Calculated properties

When wurtzite-type Al₀.₆₇Sc₀.₃₃N with boron substituted on 16.7% of the cation sites ((0001) film at +3% biaxial strain, one quasi-random Al24Sc16B8N48 cell, single domain) is calculated with r2SCAN+rVV10 (remark: not checked against measurements), the piezoelectric coefficient e33 is 3.09 C/m2, the piezoelectric coefficient e31 is -0.43 C/m2, the piezoelectric coefficient e15 is -0.17 C/m2 and the effective piezoelectric stress coefficient e31,f of a clamped film is -2.69 C/m2.
We ran HSE06 on wurtzite-structure GaN containing 4.17 at.% lithium and 8.33 at.% titanium relative to total cations (stress-free, one quasi-random Ga42Ti4Li2N48 cell, single domain) (remark: not checked against measurements) and found that its piezoelectric coefficient e33 is 0.79 C/m2, its piezoelectric coefficient e31 is -0.36 C/m2, its piezoelectric coefficient e15 is -0.24 C/m2 and its effective piezoelectric stress coefficient e31,f of a clamped film is -0.59 C/m2.
We ran PBEsol on polar orthorhombic (Pca21) ZrO2 with Ce on 6.25% of the cation sites ((111) film at +1% biaxial strain, one quasi-random Zr30Ce2O64 cell, single domain, axis 1 the long one and 3 along the polarization as counted from fluorite) (remark: not checked against measurements) and found that its piezoelectric coefficient e33 is -1.51 C/m2, its piezoelectric coefficient e31 is -1.80 C/m2, its piezoelectric coefficient e32 is -1.82 C/m2, its piezoelectric coefficient e15 is -0.27 C/m2 and its piezoelectric coefficient e24 is 0.79 C/m2.
We ran LDA on wurtzite-type GaN with indium substituted on 16.7% of the cation sites (stress-free, one quasi-random Ga40In8N48 cell, single domain) (remark: not checked against measurements) and found that its piezoelectric coefficient e33 is 0.90 C/m2, its piezoelectric coefficient e31 is -0.50 C/m2, its piezoelectric coefficient e15 is -0.35 C/m2 and its effective piezoelectric stress coefficient e31,f of a clamped film is -0.75 C/m2.
When wurtzite-type GaN with yttrium substituted on 8.33% of the cation sites ((0001) film at +3% biaxial strain, one quasi-random Ga44Y4N48 cell, single domain) is calculated with r2SCAN+rVV10 (remark: not checked against measurements), the piezoelectric coefficient e33 is 1.53 C/m2, the piezoelectric coefficient e31 is -0.24 C/m2, the piezoelectric coefficient e15 is -0.14 C/m2 and the effective piezoelectric stress coefficient e31,f of a clamped film is -0.73 C/m2.
We ran PBEsol on wurtzite-type Al₀.₇₅Sc₀.₂₅N with lanthanum substituted on 8.33% of the cation sites ((0001) film at +2% biaxial strain, one quasi-random Al32Sc12La4N48 cell, single domain) (remark: not checked against measurements) and found that its piezoelectric coefficient e33 is 3.01 C/m2, its piezoelectric coefficient e31 is -0.66 C/m2, its piezoelectric coefficient e15 is -0.31 C/m2 and its effective piezoelectric stress coefficient e31,f of a clamped film is -2.67 C/m2.
When polar Pca2₁ HfO₂ containing Ba on 6.25% of cation sites together with compensating O-site vacancies on 3.12% of O sites ((001) film at 0% biaxial strain, one quasi-random Hf30Ba2O62 cell, single domain, axis 1 the long one and 3 along the polarization as counted from fluorite) is calculated with r2SCAN (remark: not checked against measurements), the piezoelectric coefficient e33 is -1.36 C/m2, the piezoelectric coefficient e31 is -1.88 C/m2, the piezoelectric coefficient e32 is -1.83 C/m2, the piezoelectric coefficient e15 is -0.44 C/m2 and the piezoelectric coefficient e24 is 0.41 C/m2.
When wurtzite-type Ga₀.₇₅Sc₀.₂₅N with indium substituted on 4.17% of the cation sites (stress-free, one quasi-random Ga34Sc12In2N48 cell, single domain) is calculated with LDA (remark: not checked against measurements), the piezoelectric coefficient e33 is 1.58 C/m2, the piezoelectric coefficient e31 is -0.56 C/m2, the piezoelectric coefficient e15 is -0.30 C/m2 and the effective piezoelectric stress coefficient e31,f of a clamped film is -1.30 C/m2.
When wurtzite Al₀.₇₅Sc₀.₂₅N in which Be replaces 12.5% of the cations and 4.17% of the N sites are left vacant for charge compensation (stress-free, one quasi-random Al30Sc12Be6N46 cell, single domain) is calculated with PBEsol (remark: not checked against measurements; functionals disagree widely), the piezoelectric coefficient e33 is 2.41 C/m2.
When polar Pca2₁ Hf₀.₇₅Zr₀.₂₅O₂ containing Sr on 3.12% of cation sites together with compensating O-site vacancies on 1.56% of O sites (stress-free, one quasi-random Hf23Zr8SrO63 cell, single domain, axis 1 the long one and 3 along the polarization as counted from fluorite) is calculated with r2SCAN (remark: not checked against measurements), the piezoelectric coefficient e33 is -1.31 C/m2, the piezoelectric coefficient e31 is -1.70 C/m2, the piezoelectric coefficient e32 is -1.63 C/m2, the piezoelectric coefficient e15 is -0.30 C/m2 and the piezoelectric coefficient e24 is 0.57 C/m2.
We ran r2SCAN+rVV10 on polar Pca2₁ HfO₂ containing Mg on 9.38% of cation sites together with compensating O-site vacancies on 4.69% of O sites (stress-free, one quasi-random Hf29Mg3O61 cell, single domain, axis 1 the long one and 3 along the polarization as counted from fluorite) (remark: not checked against measurements; functionals disagree widely) and found that its piezoelectric coefficient e33 is -0.91 C/m2.
When wurtzite-type GaN with indium substituted on 33.3% of the cation sites ((0001) film at +3% biaxial strain, one quasi-random Ga32In16N48 cell, single domain) is calculated with LDA (remark: not checked against measurements), the piezoelectric coefficient e33 is 1.41 C/m2, the piezoelectric coefficient e31 is -0.26 C/m2, the piezoelectric coefficient e15 is -0.22 C/m2 and the effective piezoelectric stress coefficient e31,f of a clamped film is -0.72 C/m2.